Computed values

crystal & case & method & result \\
\hline
Si(110) surface capped with one H per outermost atom and then modified by adding HCl at an areal density of 0.8 nm⁻² & recoil ejection of SiCl from the surface, kick along the outward normal to the group SiCl as a whole, which has 3 Si-Si bonds to the surface and whose Si lies 2.59 Å below the highest atom, 1.25 nm² cell at 0 K, one trajectory after a recoil of 10.49 eV & r²SCAN molecular dynamics & largest displacement in the slab (as the SiCl comes clear) 1.19 Å \\
H-capped Si$_{0.5}$Ge$_{0.5}$(100)-(2×1) surface (one H per dimer atom) in which 6.5 H per nm² have been exchanged for Cl & recoil ejection of GeCl from the surface, kick along the outward normal to the group GeCl as a whole, which has 2 Ge-Ge and 1 Ge-Si bonds to the surface and whose Ge lies 2.05 Å below the highest atom, 1.22 nm² cell at 0 K, one trajectory after a recoil of 7.012 eV & r²SCAN molecular dynamics & largest displacement in the slab (as the GeCl comes clear) 1.31 Å \\
initially bare Mo(100), then modified (added F: 7.6 per nm²) & recoil ejection of MoF from the surface, kick along the outward normal to the group MoF as a whole with ligands that it shared with its neighbours, which has 8 Mo-Mo and 1 F-Mo bonds to the surface and whose Mo lies 1.60 Å below the highest atom, 0.79 nm² cell at 0 K, one trajectory after a recoil of 7.767 eV & r²SCAN molecular dynamics & largest displacement in the slab (as the MoF comes clear) 0.22 Å \\
TiN (100) (bare starting surface, added oxygen coverage 5.6 nm⁻²) & recoil ejection of TiO2 from the surface, kick along the outward normal to the group TiO2 as a whole with ligands that it shared with its neighbours, which has 2 Ti-N and 2 O-Ti bonds to the surface and whose Ti lies 1.04 Å below the highest atom, 0.71 nm² cell at 0 K, one trajectory after a recoil of 16.89 eV & r²SCAN molecular dynamics & largest displacement in the slab (as the TiO2 comes clear) 0.31 Å \\